Compound & Symmetry & Case & Theory & Remark & Result \\
\hline
Ca2LaInSe3S & Pm & - & HSE06 & - & hole effective mass m$_h$* harmonically averaged over directions 0.466 m_e; mixing energy relative to Ca$_2$LaInSe$_4$ and Ca$_2$LaInS$_4$ in the P2/m structure 2.196 meV/atom \\
Cd$_2$Hg$_2$Mg$_3$Zn$_3$Se$_{10}$ & Pm, #6 & - & PBEsol & - & hole effective mass m$_h$* harmonically averaged over directions 0.168 m_e; optical transition energy (median) 4.747 eV; mixing energy relative to CdHgZn$_3$Se$_5$ and CdHgMg$_3$Se$_5$ in the R3m structure 4.856 meV/atom \\
MgV2Cl6 & C2/m & sheet, 1 layer & HSE12 & not the ground state; doubtful & hole effective mass m$_h$* harmonically averaged over directions 4.608 m_e \\
Cd4HgS4Te & Imm2 & - & PBEsol & doubtful: the gap is so narrow that the bands may be inverted & hole effective mass m$_h$* harmonically averaged over directions 0.123 m_e \\